When Bi:ZrO2 in the antipolar Pbca phase, 6.25 cation% Bi, with compensating V_O on 1.56% of O sites (stress-free, one quasi-random Zr30Bi2O63 cell) is calculated with r2SCAN+rVV10, the effective number of nearest neighbors of Bi is 6.2, the mean interatomic distance from Bi to its bonded neighbors is 2.313 angstrom, the effective number of nearest neighbors of Zr is 6.7, the mean interatomic distance from Zr to its bonded neighbors is 2.148 angstrom, the effective number of nearest neighbors of O is 3.4 and the mean interatomic distance from O to its bonded neighbors is 2.152 angstrom.